aluminum in Fm-3m, kink in a ledge lying along [011] on the (100) surface plane, kinked (29 -5 3) surface without reconstruction, kink separation 11.4 Å, terraces of width 10.3 Å, 6-coordinate aluminum atom counting bonds up to 3.41 Å; GGA-PBEsol; atomic shift from the bulk-truncated position perpendicular to the vicinal plane (positive toward the vacuum) -0.16 Å; average bond length change relative to bulk -2.7 %